Simulation summary

Mn at a (11-23)[1-100] STGB in hcp Ru, solute coverage of 1.21 nm⁻² | RPBE (remark: the same calculation in r2SCAN missed its lab check) | segregation energy from its most stable site in bulk Ru (negative if bound) (most stable site) -0.40 eV